an isolated pair of neutral Cd and Bi atoms, lowest electronic state found, head-on collision, by centre-of-mass energy
functional: scalar-relativistic r²SCAN
remark: not checked against measurements; lacks spin-orbit coupling, which matters here
minimum approach distance at an energy of 1 eV: 2.348 Å
minimum approach distance at an energy of 3 eV: 2.109 Å
minimum approach distance at an energy of 10 eV: 1.836 Å
minimum approach distance at an energy of 30 eV: 1.574 Å
minimum approach distance at an energy of 100 eV: 1.289 Å

CHC(O)O* fragmentation step giving CO<sub>2</sub>* + CH* on an Cu(111) slab
functional: RPBE//rev-vdW-DF2
activation energy from the adsorbed reactant: 0.60 eV